a-InGaZnO (In:Ga:Zn = 2:1:2), In atom (bonded to 6 O at 2.07 to 2.45 Å), non-defective cell, melt-quench realization 7
functional: HSE06 on r²SCAN geometries
remark: such values missed their lab check, which had only other elements; a learned potential made the glass
¹¹⁵In NQCC (C_Q): -353 MHz

amorphous In-Zn oxide (In:Zn = 1:1), In atom (bonded to 6 O; 3.96 Å from the defect) at interstitial H (charge -1; as H on metal; nearest metals Zn at 1.6 Å, Zn at 1.7 Å, In at 3.3 Å, Zn at 3.5 Å and In at 3.6 Å)
functional: LAK on r²SCAN geometries
remark: such values missed their lab check, which had only other elements; a learned potential made the glass; usually not the lowest form at this charge
¹¹⁵In NQCC (C_Q): -288 MHz

amorphous indium gallium oxide with an atomic In:Ga ratio of 1:1, In atom (bonded to 5 O at 2.01 to 2.17 Å), non-defective cell, melt-quench realization 7
functional: HSE06 on r²SCAN geometries
remark: such values missed their lab check, which had only other elements; a learned potential made the glass
¹¹⁵In NQCC (C_Q): -178 MHz

a-InGaZnO (In:Ga:Zn = 1:2:1), In atom (with a share of the trapped electrons; neighbours O at 2.14, 2.22, 2.27, 2.42 and 2.45 Å; nearest metal Zn at 3.02 Å; 3.4 Å from the defect) at an O vacancy holding one H (charge -1; as H on metal; the missing O was bonded to 2 In, 1 Ga and 1 Zn; nearest metals Zn at 1.9 Å, In at 2.3 Å, In at 2.3 Å, Ga at 2.5 Å and In at 3.4 Å)
functional: LAK on r²SCAN geometries
remark: such values missed their lab check, which had only other elements; a learned potential made the glass; it may ionize in a larger cell; metals trap two of the electrons, and in HSE06 such forms are almost never as stable as charge +1; the sign means little, as η is near 1
¹¹⁵In NQCC (C_Q): 173 MHz
EFG asymmetry parameter η: 0.89

In2O3 with an amorphous structure, In atom (bonded to 5 O; 3.92 Å from the defect) at interstitial H (charge -1; as a hydroxyl; nearest metals In at 2.7 Å, In at 2.8 Å, In at 2.9 Å, In at 3.2 Å and In at 3.7 Å)
functional: LAK on r²SCAN geometries
remark: such values missed their lab check, which had only other elements; a learned potential made the glass; metals trap two of the electrons, and in HSE06 such forms are almost never as stable as charge +1
¹¹⁵In NQCC (C_Q): -141 MHz

a-InGaZnO (In:Ga:Zn = 2:3:1), In atom (bonded to 6 O; 3.57 Å from the defect) at interstitial H (charge -1; as H on metal; nearest metals Ga at 1.5 Å, Ga at 2.5 Å, Ga at 2.7 Å, In at 2.9 Å and In at 3.2 Å)
functional: LAK on r²SCAN geometries
remark: such values missed their lab check, which had only other elements; a learned potential made the glass; usually not the lowest form at this charge
¹¹⁵In NQCC (C_Q): -137 MHz

a-InGaZnO (In:Ga:Zn = 5:1:6), In atom (bonded to 5 O; to 6 O without the defect; 3.14 Å from the defect) at interstitial H (charge -1; as H on metal; nearest metals Zn at 1.7 Å, Zn at 1.9 Å, In at 2.3 Å, Zn at 2.5 Å and Zn at 3.1 Å)
functional: LAK on r²SCAN geometries
remark: such values missed their lab check, which had only other elements; a learned potential made the glass; usually not the lowest form at this charge; includes a lasting rearrangement of the glass
¹¹⁵In NQCC (C_Q): 190 MHz

amorphous indium zinc oxide with an atomic In:Zn ratio of 2:1, In atom (bonded to 5 O; 2.98 Å from the defect) at interstitial H (charge -1; as H on metal; nearest metals In at 1.9 Å, In at 2.0 Å, In at 2.2 Å, In at 3.0 Å and Zn at 3.3 Å)
functional: r²SCAN
remark: such values missed their lab check, which had only other elements; a learned potential made the glass; usually not the lowest form at this charge; includes a lasting rearrangement of the glass
¹¹⁵In NQCC (C_Q): 323 MHz
EFG asymmetry parameter η: 0.46

a-InGaZnO (In:Ga:Zn = 3:2:1), In atom (bonded to 6 O; 2.56 Å from the defect) at interstitial H (charge -1; as a hydroxyl; nearest metals Ga at 2.3 Å, In at 2.3 Å, In at 2.6 Å, In at 2.9 Å and Ga at 2.9 Å)
functional: HSE06 on r²SCAN geometries
remark: such values missed their lab check, which had only other elements; a learned potential made the glass; it may ionize in a larger cell; metals trap two of the electrons, and in HSE06 such forms are almost never as stable as charge +1; the sign means little, as η is near 1
¹¹⁵In NQCC (C_Q): -225 MHz

amorphous indium zinc oxide with an atomic In:Zn ratio of 1:3, In atom (bonded to 6 O at 2.12 to 2.43 Å), non-defective cell, melt-quench realization 5
functional: HSE06 on r²SCAN geometries
remark: such values missed their lab check, which had only other elements; a learned potential made the glass
¹¹⁵In NQCC (C_Q): 253 MHz

amorphous indium gallium oxide with an atomic In:Ga ratio of 3:1, In atom (neighbours O at 2.09, 2.14, 2.20, 2.28 and 2.51 Å; H at 1.86 Å; nearest metal In at 3.06 Å; 1.86 Å from the defect) at an O vacancy holding one H (charge +1; as H on metal; the missing O was bonded to 3 In and 1 Ga; nearest metals In at 2.0 Å, In at 2.4 Å, Ga at 2.5 Å, In at 2.6 Å and In at 2.8 Å)
functional: LAK on r²SCAN geometries
remark: such values missed their lab check, which had only other elements; a learned potential made the glass; includes a lasting rearrangement of the glass
¹¹⁵In NQCC (C_Q): 231 MHz
EFG asymmetry parameter η: 0.53

a-InGaZnO (In:Ga:Zn = 3:1:1), In atom (bonded to 6 O; to 5 O without the defect; 3.14 Å from the defect) at an O vacancy (charge +2; the missing O was bonded to 3 In; nearest metals In at 2.2 Å, In at 2.5 Å, In at 3.1 Å, Ga at 3.5 Å and In at 3.5 Å)
functional: HSE06 on r²SCAN geometries
remark: such values missed their lab check, which had only other elements; a learned potential made the glass
¹¹⁵In NQCC (C_Q): 298 MHz

a-InGaZnO (In:Ga:Zn = 10:1:1), In atom (bonded to 5 O; 3.87 Å from the defect) at an O vacancy (charge +2; the missing O was bonded to 2 In and 1 Zn; nearest metals In at 2.4 Å, Zn at 2.5 Å, In at 2.6 Å, In at 3.3 Å and In at 3.6 Å)
functional: LAK on r²SCAN geometries
remark: such values missed their lab check, which had only other elements; a learned potential made the glass; the structure isn't a minimum in HSE06; includes a lasting rearrangement of the glass
¹¹⁵In NQCC (C_Q): 272 MHz

amorphous indium zinc oxide with an atomic In:Zn ratio of 1:2, In atom (bonded to 4 O; to 6 O without the defect; 2.81 Å from the defect) at interstitial H (charge -1; as H on metal; nearest metals Zn at 1.7 Å, In at 2.0 Å, Zn at 2.7 Å, In at 2.8 Å and Zn at 2.9 Å)
functional: HSE06 on r²SCAN geometries
remark: such values missed their lab check, which had only other elements; a learned potential made the glass; usually not the lowest form at this charge; includes a lasting rearrangement of the glass
¹¹⁵In NQCC (C_Q): -447 MHz

amorphous InGaZnO4 of low density (5.24 g/cm³), In atom (bonded to 5 O; 3.89 Å from the defect) at an O vacancy (charge 0; the missing O was bonded to 2 Ga and 1 Zn; nearest metals Ga at 1.3 Å, Ga at 1.5 Å, Zn at 3.1 Å, Ga at 3.9 Å and In at 3.9 Å)
functional: LAK on r²SCAN geometries
remark: such values missed their lab check, which had only other elements; a learned potential made the glass
¹¹⁵In NQCC (C_Q): 128 MHz

amorphous indium zinc oxide with an atomic In:Zn ratio of 5:1, In atom (bonded to 5 O; 3.76 Å from the defect) at interstitial H (charge -1; as a hydroxyl; nearest metals Zn at 2.5 Å, In at 2.6 Å, In at 2.6 Å, In at 2.7 Å and In at 3.1 Å)
functional: r²SCAN
remark: such values missed their lab check, which had only other elements; a learned potential made the glass; it may ionize in a larger cell; metals trap two of the electrons, and in HSE06 such forms are almost never as stable as charge +1; includes a lasting rearrangement of the glass
¹¹⁵In NQCC (C_Q): 219 MHz
EFG asymmetry parameter η: 0.59

amorphous indium gallium oxide with an atomic In:Ga ratio of 1:2, In atom (bonded to 6 O; 2.77 Å from the defect) at an O vacancy holding two H (charge 0; as two H on metals; the missing O was bonded to 1 In and 2 Ga; nearest metals Ga at 2.0 Å, Ga at 2.2 Å, In at 2.3 Å, Ga at 2.8 Å and Ga at 3.5 Å)
functional: HSE06 on r²SCAN geometries
remark: such values missed their lab check, which had only other elements; a learned potential made the glass
¹¹⁵In NQCC (C_Q): -214 MHz

a-InGaZnO (In:Ga:Zn = 3:1:2), In atom (bonded to 6 O; 3.62 Å from the defect) (the higher in coupling of 2 such) at interstitial H (charge -1; as H on metal; nearest metals Ga at 1.7 Å, In at 1.9 Å, In at 2.3 Å, Zn at 3.2 Å and Ga at 3.5 Å)
functional: r²SCAN
remark: such values missed their lab check, which had only other elements; a learned potential made the glass; usually not the lowest form at this charge
¹¹⁵In NQCC (C_Q): -128 MHz
EFG asymmetry parameter η: 0.11

amorphous In-Ga-Zn oxide (In:Ga:Zn = 4:1:1), In atom (bonded to 5 O; to 6 O without the defect; 2.41 Å from the defect) at an O vacancy (charge 0; the missing O was bonded to 2 In, 1 Ga and 1 Zn; nearest metals Zn at 1.7 Å, Ga at 2.0 Å, In at 2.4 Å, In at 2.6 Å and Ga at 3.2 Å)
functional: HSE06 on r²SCAN geometries
remark: such values missed their lab check, which had only other elements; a learned potential made the glass
¹¹⁵In NQCC (C_Q): -168 MHz

amorphous indium gallium oxide with an atomic In:Ga ratio of 2:1, In atom (bonded to 5 O at 2.08 to 2.26 Å), non-defective cell, melt-quench realization 6
functional: HSE06 on r²SCAN geometries
remark: such values missed their lab check, which had only other elements; a learned potential made the glass; the sign means little, as η is near 1
¹¹⁵In NQCC (C_Q): -187 MHz

a-InGaZnO (In:Ga:Zn = 1:4:1), In atom (bonded to 5 O and 1 H; to 6 O without the defect; 2.30 Å from the defect) at an O vacancy holding one H (charge +1; as H on metal; the missing O was bonded to 1 In, 2 Ga and 1 Zn; nearest metals Ga at 1.8 Å, In at 2.3 Å, Ga at 2.8 Å, Zn at 2.9 Å and Zn at 3.2 Å)
functional: r²SCAN
remark: such values missed their lab check, which had only other elements; a learned potential made the glass
¹¹⁵In NQCC (C_Q): -320 MHz
EFG asymmetry parameter η: 0.49

a-InGaZnO (In:Ga:Zn = 5:1:3), In atom (bonded to 5 O at 2.05 to 2.28 Å), non-defective cell, melt-quench realization 6
functional: r²SCAN
remark: such values missed their lab check, which had only other elements; a learned potential made the glass
¹¹⁵In NQCC (C_Q): -351 MHz
EFG asymmetry parameter η: 0.77